- InAlP2 in the P-4m2 structure with 6.25% substitution of In by Zn (6.8×10²⁰ cm⁻³), ordered alloy phase, periodic dopants in the neutral charge state, undoped r2SCAN lattice vectors, spin-orbit effects omitted: r²SCAN (remark: not checked against measurements) energy of the electron valley a fraction 0.21 from Γ toward Z, referenced to the CBM, undoped host 0.134 eV, Δ energy of the conduction valley 0.21 of the way from Γ to Z above the CBM, doped vs. undoped -0.010 eV, ER − Ec in the undoped host 0.267 eV, doping-induced change in the separation of the R conduction valley from the CB minimum -0.013 eV
- InAlP2 in the P-4m2 structure with 6.25% substitution of In by Sn (6.8×10²⁰ cm⁻³), ordered alloy phase, periodic dopants in the neutral charge state, undoped r2SCAN lattice vectors, spin-orbit effects omitted: r²SCAN (remark: not checked against measurements; its carriers are neither clearly free nor bound) energy of the electron valley a fraction 0.21 from Γ toward Z, referenced to the CBM, undoped host 0.133 eV, ER − Ec in the undoped host 0.264 eV, doping-induced change in the separation of the R conduction valley from the CB minimum -0.121 eV